{"compound": "Sn2Cu", "space_group": "No. 225", "method": "WC", "remark": "doubtful", "density of states within about 0.2 eV of the Fermi level [states/eV per atom]": 0.507, "mean Fermi velocity [10⁵ m/s]": 10.70}
{"compound": "Rh5Ta3", "space_group": "No. 65", "system": "biaxially strained by -0.8% in the (001) plane", "method": "HSE06", "density of states within about 0.2 eV of the Fermi level [states/eV per atom]": 0.463, "energy relative to the unstrained cell [meV/atom]": 1.807, "mean in-plane stress, positive in tension [GPa]": -2.475}
{"compound": "Cd4MgO5", "space_group": "No. 87", "system": "biaxially strained by +2% in the (100) plane", "method": "TM", "density of states within about 0.2 eV of the Fermi level [states/eV per atom]": 0.095}
{"compound": "ε-FeSi-type NiSi", "system": "+1.2% uniaxial deformation along [001]", "method": "r2SCAN", "density of states within about 0.2 eV of the Fermi level [states/eV per atom]": 0.307, "energy relative to the unstrained cell [meV/atom]": 0.531, "uniaxial stress, positive in tension [GPa]": 1.041}
{"compound": "AuCuLaMg", "space_group": "No. 160", "method": "PBEsol", "density of states within about 0.2 eV of the Fermi level [states/eV per atom]": 0.668, "mean Fermi velocity [10⁵ m/s]": 4.876, "shear modulus (Hill average) [GPa]": 27.37, "Young's modulus (Hill average) [GPa]": 72.52, "elastic constant C11 [GPa]": 115.8, "elastic constant C12 [GPa]": 57.56}
{"compound": "AgBaO2", "space_group": "No. 123", "method": "LAK", "density of states within about 0.2 eV of the Fermi level [states/eV per atom]": 0.152, "mean Fermi velocity [10⁵ m/s]": 8.557}
{"compound": "Cd2Sc", "space_group": "No. 191", "method": "WC+SOC", "density of states within about 0.2 eV of the Fermi level [states/eV per atom]": 0.744, "mean Fermi velocity [10⁵ m/s]": 4.818}
{"compound": "hcp Ru", "space_group": "P63/mmc", "observed": "shear modulus = 172 GPa, Young's modulus = 432 GPa (hcp), C11 = 562.6 GPa (hcp), C12 = 187.8 GPa (hcp, single crystal, 298 K, adiabatic)", "method": "LDA", "density of states within about 0.2 eV of the Fermi level [states/eV per atom]": 0.776, "mean Fermi velocity [10⁵ m/s]": 6.717, "shear modulus (Hill average) [GPa]": 228.8, "Young's modulus (Hill average) [GPa]": 569.0, "elastic constant C11 [GPa]": 663.2, "elastic constant C12 [GPa]": 211.9}